Formula, Space group, System, Method, Result
trigonal Sn2SbSe6, "P-31m, no. 162", -, r2SCAN+rVV10, magnetic moment 0.0 μ_B/atom
scheelite-type BaWO4, I41/a, neutral W vacancy, DFT (r2SCAN), change in net magnetic moment per vacancy 0.00 μB
Ni21Cd5In9Sb7, P3, -, DFT (r2SCAN), atomic volume 15 Å^3/atom
rhombohedral La2PN, "R-3m, no. 166", -, HSEsol, crystallographic density D_x 6.05 g/cm^3; decomposition energy (negative if stable) 133 meV per atom
orthorhombic ordered Sr0.25Ca0.75HfO3, "Pmc2_1, no. 26", neutral vacant O site, DFT (r2SCAN), change in net magnetic moment per vacancy 0.00 μB
CrCoB, Pnma, -, DFT (PBEsol), bulk modulus B 320 GPa
cubic La3InB, "Pm-3m, no. 221", -, DFT (r2SCAN), atomic volume 31 Å^3/atom
trigonal CsHf2Zr3N6, "P-3m1, no. 164", -, DFT (r2SCAN), magnetic moment 0.0 μ_B/atom